First-principles data

According to r2SCAN on HSE06 geometries, interstitial Ir in alpha-Al2O3 in R-3c (charge 0, spin 1/2, about C1 symmetry, nucleus: Al with 5 O at 1.80 to 2.02 Å, 2.4 Å from the atom with the most spin) (remark: this charge is never the stable one; the sign means little, as η is near 1) has a ²⁷Al quadrupolar coupling constant of 6.89 MHz. According to DD-PBE0 on HSE06 geometries, Ca incorporated on the Al sublattice next to Ca incorporated on the Al sublattice in w-aluminum nitride (charge -1, spin 1/2, about Cs symmetry, nucleus: Al with 4 N at 1.84 to 1.91 Å, 2.99 Å from the atom with the most spin) has a ²⁷Al quadrupolar coupling constant of -4.03 MHz and a local spin population from Voronoi analysis of -0.001 electrons.